Computed values

Calculations on an O vacancy near the interface of amorphous ZrO2 on amorphous Al2O3 (0.6 Å into the amorphous ZrO2 from interface 1, at a site bonded to 3 Zr) with TASK (remark: one site in one model; not converged with the cell's size; the same calculation in HSE06 missed its lab check) yield a (+1/0) charge transition level above the VBM of amorphous ZrO<sub>2</sub> of 3.56 eV.

Calculations on diffusion of interstitial Au in hexagonal GeO<sub>2</sub> (path: the lowest for long-range travel along one line, charge +1) with DFT (PBEsol) (remark: a rival form or path lies close; not checked against measurements) yield a ΔP<sub>min</sub>, lowest principal value of the transition-state elastic dipole tensor less the orientational average of the ground-state one (P > 0 for expansion) of -3.5 eV, an intermediate principal component of the activation elastic dipole, saddle point minus orientation-averaged ground state (positive if it expands the crystal) of 1.5 eV and a ΔP<sub>max</sub>, largest principal elastic dipole of the transition state after subtracting the orientation-averaged ground-state dipole (positive for dilatation of the crystal) of 4.4 eV.

Calculations on rock salt ZnO with S on 8.33% of the anion sites (fully relaxed Zn<sub>48</sub>O<sub>44</sub>S<sub>4</sub> supercell) with DFT (LDA) (remark: not checked against measurements) yield a unit-cell parameter a of 4.292 Å.

Calculations on tetragonal P42/nmc ZrO<sub>2</sub> with Ga substituting 6.25% of the cation sites and charge-compensating vacancies on 1.56% of the O sites (lattice-matched to the polar phase's (001) plane under -2% biaxial strain, own minimum-energy orientation, cation disorder from a single Zr<sub>30</sub>Ga<sub>2</sub>O<sub>63</sub> SQS) with r2SCAN+rVV10 yield a Q<sub>Bader</sub>(O), mean of -1.34 e.

With optB88-vdW//rev-vdW-DF2, we obtain for the reaction Cu(dmap)2* → Cu(dmap)* + dmap* on Al-terminated θ-CuAl2(001) precovered with 2.7 C2H5 per nm² (1.83 nm² cell, dmap: 1-dimethylamino-2-propoxide) (remark: the same calculation in rev-vdW-DF2 missed its lab check on clean surfaces' barriers; the surface itself rearranges; an adsorbed state may be short-lived; the saddle has no imaginary mode on a rigid slab) an activation barrier relative to the adsorbed reactant of 0.03 eV.

Calculations on Mo_Ir at the Σ3 (111)[1-10] STGB in CsCl-type IrAl (Ir-site substitution at the site of greatest compression, GB area per solute 0.62 nm²) with DFT (r2SCAN) (remark: not checked against measurements) yield a segregation energy from substitutional solution in the IrAl bulk (negative when the solute is bound) of 0.85 eV.

Calculations on Ru(EtCp)2 adsorbed on bare β-Ga2O3(010) (non-dissociative adsorption, θ = 0.73 nm⁻²) with r2SCAN+rVV10 (remark: not checked against measurements; the surface is metastable, as it has a lower form) yield an adsorption energy E<sub>ads</sub> (negative = exothermic) of -1.67 eV.

With PBEsol at r2SCAN's lattice, we obtain for a substitutional N impurity at the O site neighboring a substitutional Si impurity at the La site in hexagonal La<sub>2</sub>O<sub>3</sub> in P-3m1 (charge +3, at a 4-fold site of O, C1 symmetry, local vibrational mode: the 2nd highest of 5) (remark: its lab check passed, but had no case like this) a harmonic vibrational frequency of 896 cm⁻¹.

Calculations on Ru at the coincidence interface of Ir(111) with Ta-terminated WC-type TaN(0001) (one solute atom per 1.02 nm², matched at 16:13 surface cells, rotated by 13.9°, TaN strained by 2.7% and 2.7%) with DFT (r2SCAN) (remark: not checked against measurements; an idealized interface, with no sites tried inside the TaN) yield a ΔE<sub>seg</sub> for the most stable segregation site, bulk Ir substitutional reference (negative = attractive) of 0.05 eV.

Calculations on Li migration by the vacancy mechanism in NbN in P-6m2 (on Nb's site, paired with a vacancy of Nb, rich limits set by the pure elements or spontaneous vacancies, ignoring other compounds) with optB86b-vdW on r2SCAN geometries (remark: the same calculation in r2SCAN missed its lab check; diffusion in real samples may be far faster) yield a diffusion activation energy at the equilibrium vacancy concentration under Nb-rich conditions of 5.35 eV and a diffusion activation energy at the equilibrium vacancy concentration under N-rich conditions of 2.68 eV.

Calculations on perfect-lattice fcc Cu (tension normal to (117) at 0 K, lateral lattice fixed, no shear, smallest cell so no slip is possible, tensile stress positive) with RPBE yield a normal stress at 18% elongation of 16.8 GPa, a normal stress at 21% elongation of 17.9 GPa, a normal stress at 24% elongation of 18.7 GPa, a normal stress at 27% elongation of 19.1 GPa, a normal stress at 30% elongation of 19.3 GPa and a normal stress at 33% elongation of 19.3 GPa.

With DFT (r2SCAN), we obtain for the P vacancy neighboring H at an interstitial site in ZB InP (charge state +2, C_3v symmetry) a d(H–In) at the defect (64-atom host supercell, 1 k-point) of 1.823 Å and a total spin moment m<sub>spin</sub> of 0 μB.

With ωB97M-V//ωB97X-D3(BJ), we obtain for the gas-phase oxidative addition Rh(Me-amd)(CO)2 + SiH2Cl2 → Rh(Me-amd)(SiH2Cl)Cl(CO)2 (Me-amd: N,N'-dimethylacetamidinate) (remark: this method missed its lab check on activation energies; a lower saddle may exist) a 298 K activation enthalpy for the singlet channel measured from the separated-reactant asymptote of 75.8 kJ/mol.

With r2SCAN+rVV10, we obtain for CF<sub>3</sub> adsorbate on a hydroxylated TiO<sub>2</sub>(001) anatase surface with a terminal OH coverage of 4.7 per nm² (non-dissociative adsorption, θ = 0.78 nm⁻²) (remark: a self-trapped state could be lower; the gap nearly closes, so it's sensitive to the cell and method; the real surface's reconstruction is left out; at best metastable, as a reacted form is lower in r2SCAN+rVV10; a bond of the surface opens) a shortest C-O bond length between adsorbate and surface of 1.31 Å, a shortest O-H···F hydrogen bond length, from surface H to acceptor F of 1.87 Å and a largest C-F bond length change upon adsorption of 0.068 Å.

Calculations on the reaction Ir(MeCp)(chd)* → Ir(chd)* + (MeCp)* on Ir(211) precovered with 5.5 H per nm² (1.82 nm² cell, chd: 1,3-cyclohexadiene) with r2SCAN+rVV10//rev-vdW-DF2 (remark: the same calculation in rev-vdW-DF2 missed its lab check on clean surfaces' barriers; it binds differently on the clean surface) yield a transition-state destabilisation relative to the clean surface, both energies referenced to the gas (positive = less stable) of 0.64 eV.

With RPBE, we obtain for Co in Fm-3m (sheared along [-1-12] on (111), cell otherwise free to relax) (remark: past the first instability in PBEsol) a Cauchy shear stress at 17.5% shear strain of 13.6 GPa, a Cauchy shear stress at 21% shear strain of 14.8 GPa, a Cauchy shear stress at 24.5% shear strain of 14.9 GPa, a Cauchy shear stress at 28% shear strain of 15.0 GPa, a Cauchy shear stress at 31.5% shear strain of 15.2 GPa and a Cauchy shear stress at 35% shear strain of 15.0 GPa.